r²SCAN gives Pd8CuSi2 (space group Immm) a reflectance (450 nm) of 56 %, a reflectance (550 nm) of 60 %, a reflectance (633 nm) of 64 % and a reflectance (650 nm) of 64 %.

r²SCAN predicts that LaNi5Ge3 (space group Cmcm) has an energy of formation of -0.52 eV/atom.

r2SCAN + SOC predicts that KRhF4 (space group C2/c) has a valence spin splitting of 0.00 meV, a valence spin splitting coefficient α of 0.00 eV Å, a conduction spin splitting of 0.00 meV and a conduction spin splitting coefficient α of 0.00 eV Å.

r²SCAN gives Sc2MgPd4In (space group P4/mmm) a nearest neighbours (Mg–Pd) of 2.80 Å, a nearest neighbours (Sc–Pd) of 2.80 Å and a nearest neighbours (Pd–In) of 2.83 Å.

r2SCAN+rVV10 shifted to the HSE06 gap gives InAsSe (space group Pnma) a refractive index at 589 nm (along a) of 3.57, a refractive index at 589 nm (along b) of 3.77 and a refractive index at 589 nm (along c) of 3.12.

r²SCAN predicts that SrCa2Mg2Ga2 (space group R-3m) has a states at the Fermi level of 0.32 per eV per atom.

r²SCAN gives Zr3Ag2 (space group I4/mmm) a bulk modulus of 106 GPa.

r2SCAN + SOC predicts that MoFe4Ni15 (space group P4/mmm) has a spin magnetisation of 1.16 T.

HSE06 gives CsPuCl4 (space group P21/c) a calculated band gap of 3.34 eV.

r2SCAN+rVV10 shifted to the HSE06 gap gives C10H8Cl2CuN2 (space group C2/c) a refractive index at long wavelengths of 1.88, an electronic permittivity of 3.52, a refractive index at 589 nm of 1.94, a birefringence at long wavelengths of 0.481, a birefringence at 589 nm of 0.550 and a Abbe number of 18.

r²SCAN gives Ta2VMn3 (space group P63/mmc) a nearest neighbours (Mn–Mn) of 2.41 Å, a nearest neighbours (V–Mn) of 2.49 Å and a nearest neighbours (Ta–Mn) of 2.89 Å.

r²SCAN gives Ca2Ir3AlSi4 (space group P-4m2) an electrons per atom (filled shells, Ir 5d) of 8.3, a band centre from the Fermi level (filled shells, Ir 5d) of -3.35 eV, an electrons per atom (filled shells, Al 3p) of 2.3, a band centre from the Fermi level (filled shells, Al 3p) of -4.63 eV, an electrons per atom (filled shells, Si 3p) of 3.0 and a band centre from the Fermi level (filled shells, Si 3p) of -4.03 eV.

r²SCAN predicts that Sc2MnSi2 (space group C2/m) has a field gradient Vzz (Mn) of -2.18 ×10²¹ V/m², a field gradient's asymmetry (Mn) of 0.61, a quadrupole coupling size (Mn) of 17.4 MHz and a highest NQR line (Mn) of 4.90 MHz.

r²SCAN predicts that LaNi3Sn2 (space group P-62m) has an electrons per atom (filled shells, La 5d) of 2.3, a band centre from the Fermi level (filled shells, La 5d) of -2.65 eV, an electrons per atom (filled shells, La 4f) of 0.2, a band centre from the Fermi level (filled shells, La 4f) of -1.79 eV, an electrons per atom (filled shells, Ni 3d) of 8.9 and a band centre from the Fermi level (filled shells, Ni 3d) of -1.77 eV.

r²SCAN gives MgAg4Au4 (space group I4/mmm) a mean Bader basin volume (Mg) of 5.8 Å³, a mean Bader basin volume (Ag) of 17.4 Å³ and a mean Bader basin volume (Au) of 20.2 Å³.

r²SCAN predicts that TaCo2B3 (space group Pnma) has a magnetisation of 0.38 T and a spin polarisation at Fermi level of -8 %.

r²SCAN predicts that Sc2ZrPt (space group Cmcm) has a states at the Fermi level of 1.15 per eV per atom.

r2SCAN+rVV10 predicts that SbSeCl (space group Pnma) has a nearest neighbours (Sb–Se) of 2.63 Å and a nearest neighbours (Sb–Cl) of 2.81 Å.

r2SCAN+U predicts that TlV2(P2O7)2 (space group P-1) has a Curie temperature of 17 K, a mean field temperature of 24 K, a Curie Weiss temperature of 20 K, a magnon bandwidth of 16 meV, a spin wave stiffness of 34 meV Å² and an exchange stiffness of 0.15 pJ/m.

r²SCAN gives SrSiP2 (space group C2/c) an electron mass (at 2° from a) of 0.31 m_e, an electron mass (along b) of 0.32 m_e and an electron mass (at 2° from the normal to the ab plane) of 0.90 m_e.

r²SCAN predicts that BiCu7O12 (space group Im-3) has a bulk over shear modulus of 2.18, a longitudinal sound speed of 6.72 km/s, a transverse sound speed of 3.58 km/s, a mean sound speed of 4.00 km/s, a Debye temperature of 560 K and a minimum lattice thermal conductivity of 1.7 W/(m K).

r2SCAN+rVV10 predicts that Ti(HPO4)2·H2O (space group P21/c) has an electron mass (along a) of 3.9 m_e and an electron mass (along b) of 5.7 m_e.

r²SCAN predicts that HfCoZn2 (space group Pmmn) (remark: metallic, and in good metals electrons carry most of the heat) has a bulk over shear modulus of 3.09, a longitudinal sound speed of 4.19 km/s, a transverse sound speed of 1.99 km/s, a mean sound speed of 2.24 km/s, a Debye temperature of 273 K and a minimum lattice thermal conductivity of 0.76 W/(m K).

r²SCAN predicts that YRh2B2C (space group I4/mmm) has a mean interband ε2 from 800 to 2500 nm of 23.

r²SCAN gives Mg2Ni3Si Laves phase an absorption of a small sphere in water (400 to 700 nm) of 20 μm²/μm³ and an absorption of a small sphere in water (700 to 1350 nm) of 4.1 μm²/μm³.

r2SCAN+rVV10 predicts that Mg3CdTe4 (space group P-43m) has a field gradient's asymmetry (Te) of 0.00.

r²SCAN gives ZnNbF6 (space group C2/m) an energy above hull of 24 meV/atom, a cohesive energy of 4.64 eV/atom and a density of 3.91 g/cm³.

r²SCAN predicts that NaClF2 (space group P63/mmc) has a mean electron mass of 1.00 m_e.

r²SCAN predicts that Sr2RuO5 (space group Pnma) has a bulk over shear modulus of 1.97, a longitudinal sound speed of 5.47 km/s, a transverse sound speed of 3.01 km/s, a mean sound speed of 3.35 km/s, a Debye temperature of 422 K and a minimum lattice thermal conductivity of 1.1 W/(m K).

r²SCAN gives TiRuAs (space group Ima2) an electrons per atom (filled shells, As 4p) of 3.7 and a band centre from the Fermi level (filled shells, As 4p) of -5.13 eV.

r2SCAN+rVV10 gives C10H22Cl2N2O4 (space group P-1) an electron density of states mass of 3.3 m_e, an effective density of conduction states at 300 K of 1.5e+20 per cm³, a distance to the next conduction band of 0.09 eV, a hole mass of 8.8 m_e, a hole density of states mass of 10 m_e and an effective density of valence states at 300 K of 8.4e+20 per cm³.

r2SCAN+rVV10 predicts that Ba3Ga2Sb4 (space group C2/m) has a permittivity at 633 nm (ε1) of 9.8 and a permittivity at 633 nm (ε2) of 13.